Simulation summary

Task: estimate the DFT (r2SCAN) result for Co2NiAl (P4/mmm) ([110] axis strained uniaxially by -1%).
Answer: average lateral strain 0.217 %

Task: estimate the LAK result for ordered VSi0.5Ge0.5 (P2_1) (remark: doubtful: it includes the strain energy of another functional's geometry).
Answer: VGe–VSi mixing energy (P213 endmembers as reference) 10.39 meV/atom

Task: estimate the MACE-MPA-0 (machine-learned potential) result for Mo3N (P6322) (remark: without LO-TO splitting).
Answer: highest phonon wavenumber at q = 0 (without LO–TO splitting) 458 1/cm

Task: estimate the DFT (r2SCAN) result for Ba3NiO4 (R-3c) (remark: without LO-TO splitting).
Answer: highest phonon wavenumber at q = 0 (without LO–TO splitting) 609 1/cm

Q: What does DFT (LDA) give for Pb4CGe3 (P3m1)?
A: The DOS near E_F (about ±0.2 eV) is 0.315 states/eV per atom, the polycrystalline shear modulus in the Voigt-Reuss-Hill approximation is 14.51 GPa, the isotropic Young's modulus in the Voigt–Reuss–Hill (VRH) scheme is 39.42 GPa, the C11 is 71.61 GPa, the C12 is 39.36 GPa and the C13 is 27.76 GPa.

Q: What does DFT-PBEsol give for TiMoAu (P4/nmm)?
A: The e-ph resistivity at room temperature (I ∥ ab) is 13.38 micro-ohm cm, the phonon-induced electrical resistivity in the c direction at room temperature is 17.05 micro-ohm cm, the λ is 0.248 and the average distance an electron travels between collisions at room temperature is 10.16 nm.

Q: What does DFT (r2SCAN) give for CaBr3 (P-1)?
A: The calculated minimum direct band gap is 2.411 eV.

Task: estimate the DFT (LDA) result for Ba2Ag2SnAs (P-6m2).
Answer: DOS near E_F (about ±0.2 eV) 0.553 states/eV per atom

Task: estimate the DD-r2SCANH result for Cd3HgS4 (R3m).
Answer: calculated band gap 1.8 eV

Task: estimate the PBEsol+DMFT result for CrB-type nickel monoboride.
Answer: maximum long-time d-shell magnetic moment in the paramagnetic phase 0.037 μ_B, largest instantaneous d-electron local moment 1.054 μ_B and quasiparticle mass enhancement factor m*/m_b 1.167

Q: What does DFT-PBEsol give for ordered KAlSe0.5S1.5 (P1) (remark: doubtful)?
A: The directionally averaged hole effective mass (harmonic mean) is 2.551 mₑ.

Task: estimate the PET-OMat-S (machine-learned potential) result for MoNi2Si2 (P4/mbm).
Answer: average volume per atom 12 Å³/atom

Task: estimate the PET-OMat-S (machine-learned potential) result for HfW4VN6 (P3m1) (remark: not the ground state).
Answer: average volume per atom 10 Å³/atom

Task: estimate the HISS result for A15 Nb3Au (biaxially strained by +1% in the (110) plane).
Answer: DOS near E_F (about ±0.2 eV) 1.105 states/eV per atom, strain energy E_s 2.747 meV/atom and mean in-plane stress (negative in compression) 2.967 GPa

Task: estimate the MACE-MPA-0 (machine-learned potential) result for Ta6C5 (C2/m).
Answer: formation energy from the elements -0.7 eV atom⁻¹

Q: What does hybrid DFT (HSE06) give for MgPb3S4 (C2/m)?
A: The density is 6.567 g cm⁻³, the mean nearest-neighbor separation is 2.736 Å, the cell length a is 13.58 Å, the lattice parameter b is 4.080 Å, the c-axis length is 7.196 Å and the β angle of the conventional unit cell is 100.9 °.